DFT results

| Compound | Space group | System | Functional | Remark | Result |
|---|---|---|---|---|---|
| CoNiCuAl₂ | P3m1, no. 156 | - | HSE06 | - | DOS within ~0.2 eV of E_F 0.372 states/eV per atom |
| Pd2InMg | Fm-3m | - | SCAN | - | DOS within ~0.2 eV of E_F 0.360 states/eV per atom; avg. Fermi velocity v_F 9.990 10⁵ m/s |
| KAu₂SbSe₄ | I4̄2m, no. 121 | on the lattice of KAg2SbSe4 | PBEsol | - | DOS within ~0.2 eV of E_F 0.359 states/eV per atom |
| 2H-VS2 | P63/mmc | - | rVV10 | - | DOS within ~0.2 eV of E_F 0.413 states/eV per atom; spin polarization near E_F -53.36 %; largest atomic spin magnetic moment 0.785 μ_B |
| RuZn₂ | P4/mmm, no. 123 | - | vdW-DF3-opt1 | doubtful | DOS within ~0.2 eV of E_F 0.680 states/eV per atom; avg. Fermi velocity v_F 3.442 10⁵ m/s |
| BaCdIn₃ | I4̄m2, no. 119 | - | SG4 | - | DOS within ~0.2 eV of E_F 0.343 states/eV per atom |
| W2TaMo3 | P4mm | - | LDA | - | DOS within ~0.2 eV of E_F 0.480 states/eV per atom |
| rhombohedral Sb | R3̄m, no. 166 | +3% biaxial strain in the (10-10) plane | WC | - | DOS within ~0.2 eV of E_F 0.105 states/eV per atom |
| Ag₅Sn | C2, no. 5 | -2% biaxial strain in the (100) plane | PBEsol | - | DOS within ~0.2 eV of E_F 0.268 states/eV per atom; average in-plane stress (tensile positive) -2.640 GPa |
| ZnCAs2 | R-3m | - | r2SCAN | - | DOS within ~0.2 eV of E_F 0.404 states/eV per atom; avg. Fermi velocity v_F 7.135 10⁵ m/s |
| ZnAgCu | P3m1 | - | HSEsol+SOC | - | DOS within ~0.2 eV of E_F 0.219 states/eV per atom; avg. Fermi velocity v_F 13.45 10⁵ m/s |
| Ti₂RuMoN₂ | Imm2, no. 44 | - | LDA | - | DOS within ~0.2 eV of E_F 0.398 states/eV per atom |
| Au₂P₂Se₃O | Cm, no. 8 | - | r2SCAN+D3(BJ) | - | DOS within ~0.2 eV of E_F 0.211 states/eV per atom |
| L12 Pt3In | Pm-3m | +2.4% uniaxial strain along [001] | r2SCAN+SOC | - | DOS within ~0.2 eV of E_F 0.698 states/eV per atom; avg. Fermi velocity v_F 3.536 10⁵ m/s; E_strained − E_unstrained 4.489 meV atom⁻¹; stress along the uniaxial loading direction (positive for tension) 3.673 GPa |
| Zr2Cu2GaAl | P-6m2 | - | PBEsol+SOC | - | DOS within ~0.2 eV of E_F 0.815 states/eV per atom |
| VIrAl2 | P4/mmm | - | r2SCAN | - | DOS within ~0.2 eV of E_F 0.693 states/eV per atom; avg. Fermi velocity v_F 3.965 10⁵ m/s; Drude ħω_p (rms average over x, y and z) 4.994 eV; in-plane Drude plasma frequency 5.686 eV; intraband plasma energy for polarisation parallel to the c axis 3.186 eV; direction-averaged ρλ 10.09 10⁻¹⁶ Ω m² |
| TiNi₂Al | P4/mmm, no. 123 | - | r2SCAN+rVV10 | - | DOS within ~0.2 eV of E_F 0.775 states/eV per atom; avg. Fermi velocity v_F 3.533 10⁵ m/s |
| NbCoNiAl | F4̄3m, no. 216 | at 1.5 GPa | mBEEF | - | DOS within ~0.2 eV of E_F 0.638 states/eV per atom; avg. Fermi velocity v_F 3.098 10⁵ m/s; spin polarization near E_F -49.28 %; largest atomic spin magnetic moment 1.455 μ_B |
| TiAg2In | P4mm | - | LDA | - | DOS within ~0.2 eV of E_F 0.743 states/eV per atom; avg. Fermi velocity v_F 3.523 10⁵ m/s |
| CSiGe2 | Pmm2 | - | HSE06 | - | DOS within ~0.2 eV of E_F 0.185 states/eV per atom; avg. Fermi velocity v_F 10.70 10⁵ m/s |
| Mg₄RhCu | I422, no. 97 | +2.25% shear strain between [110] and [001] | LDA | - | DOS within ~0.2 eV of E_F 0.246 states/eV per atom |
| VTa₂NbC₄ | P4/mmm, no. 123 | on the lattice of TiTa2NbC4 | PBEsol | - | DOS within ~0.2 eV of E_F 0.444 states/eV per atom |
| PdAg₅ | Cmmm, no. 65 | - | r2SCAN | - | DOS within ~0.2 eV of E_F 0.241 states/eV per atom |
| Sc₂ZrPd₃ | P4/mmm, no. 123 | - | PBEsol | - | DOS within ~0.2 eV of E_F 0.843 states/eV per atom; single-crystal elastic constant C11 123.9 GPa; single-crystal elastic constant C12 136.0 GPa; single-crystal elastic constant C13 128.3 GPa; single-crystal elastic constant C33 167.5 GPa; single-crystal elastic constant C44 46.47 GPa |